- V3AuC2 (space group P2/m): r2SCAN magnetization M 0.0 Bohr magnetons per atom
- BaSc4Ti22Tc24 (space group P4/mmm): r2SCAN magnetization M 0.0 Bohr magnetons per atom
- ordered CdTe0.5S0.5 (space group R3m): r2SCAN+rVV10 magnetization M 0.0 Bohr magnetons per atom
- Ta3RhGe2C (space group F-43m): r2SCAN magnetization M 0.0 Bohr magnetons per atom
- ZnBe2S3 (space group Cmc21): HSE06 magnetization M 0.0 Bohr magnetons per atom
- YAlN2 (space group I-42d): r2SCAN magnetization M 0.0 Bohr magnetons per atom
- Lu2Ge2O7 (space group C2/m): HSE06 magnetization M 0.0 Bohr magnetons per atom
- LiCr2N3 (space group P-3m1): r2SCAN (remark: the magnetic order is undecided) magnetization M 0.0 Bohr magnetons per atom
- CsAsS2 (space group C2/m): r2SCAN+rVV10 magnetization M 0.0 Bohr magnetons per atom
- Sr20Ag33 (space group C2/m): r2SCAN+rVV10 magnetization M 0.0 Bohr magnetons per atom
- Ba4Fe3Cr(SO4)8 (space group P-1): r2SCAN+U (remark: the magnetic order is undecided) magnetization M 0.0 Bohr magnetons per atom
- Sc3RuBr4 (space group Pnma): r2SCAN+rVV10 magnetization M 0.0 Bohr magnetons per atom
- LiNbO2 (space group R3m): r2SCAN magnetization M 0.0 Bohr magnetons per atom
- Mn15O16 (space group Cmmm): r2SCAN+U magnetization M 0.1 Bohr magnetons per atom
- Sr2Si5N8 (space group Pmn21): r2SCAN+rVV10 magnetization M 0.0 Bohr magnetons per atom
- rutile GeO2 (space group P42/mnm): r2SCAN+rVV10 magnetization M 0.0 Bohr magnetons per atom
- Cu14Ni2Te15 (space group Pm): r2SCAN magnetization M 0.0 Bohr magnetons per atom
- LaSmO3 (space group P-3m1): r2SCANh (remark: 4f moments left out) magnetization M 0.0 Bohr magnetons per atom
- Li4MgN2 (space group C2/m): r2SCAN magnetization M 0.0 Bohr magnetons per atom
- Y3GaS2 (space group Immm): r2SCAN magnetization M 0.0 Bohr magnetons per atom
- Mg3WO6 (space group Ia-3): r2SCAN magnetization M 0.0 Bohr magnetons per atom
- RbHf4Ta2N9 (space group Cmmm): r2SCAN magnetization M 0.0 Bohr magnetons per atom
- SrO2 (space group I41/acd): r2SCAN magnetization M 0.0 Bohr magnetons per atom
- Zr5Ge3O16 (space group C2): r2SCAN magnetization M 0.0 Bohr magnetons per atom